Simulation summary

When the H3PO4-aided reaction of Si(NH2)2(OH)-N(SiH3)2 (SiN cluster model) with liquid water to break the Si-N bond (associative pathway, 3 additional explicit waters, etchant concentration 1 mol/L) is calculated with PBE0-D3(BJ)/SMD//B3LYP-D4 (remark: this method missed its lab check; the change with temperature is unreliable; probably overstates the barrier, as another protonated group would leave first; ωB97M-V's Si-N barriers are far below those from measured etch rates), the decadic logarithm of the Eyring–Polanyi rate per bond in s⁻¹ at 80 °C with etchant at 1 mol dm⁻³ is 3.2 and the decadic logarithm of the Eyring–Polanyi rate per bond in s⁻¹ at 160 °C with etchant at 1 mol dm⁻³ is 4.8. We ran ωB97M-V/C-PCM//B3LYP-D4 on Si–O bond cleavage in Si(OSiH3)(OH)2-OSiH3 (a cluster model of SiO2) by HF in aqueous solution (associative pathway, 2 additional explicit waters, etchant concentration 1 mol/L) (remark: this method missed its lab check; the change with temperature is unreliable) and found that its decadic logarithm of the Eyring–Polanyi rate per bond in s⁻¹ at 80 °C with etchant at 1 mol dm⁻³ is -0.2. When the wet-etch step in which aqueous OH⁻ cleaves SiHF2-H at the Si-H bond (associative pathway, 3 additional explicit waters, etchant concentration 1 mol/L) is calculated with DLPNO-CCSD(T)/CBS//B3LYP-D4 plus ωB97M-V/SMD solvation (remark: this method missed its lab check; the change with temperature is unreliable; another path, with a much lower barrier, may be taken instead), the decadic logarithm of the Eyring–Polanyi rate per bond in s⁻¹ at 80 °C with etchant at 1 mol dm⁻³ is 0.2. We ran r2SCAN-D4/SMD//B3LYP-D4 on the Si-C bond-breaking step in the aqueous etch of Si(OSiH3)3-CH3 (low-k organosilicate glass cluster model) by two HF (explicit solvation by 3 extra waters, 1 molar etchant in preassociated form, associative channel) (remark: this method missed its lab check; the change with temperature is unreliable) and found that its log10 of the Eyring rate constant per bond (s⁻¹) at 80 °C and 1 M preassociated etchant is -12.5.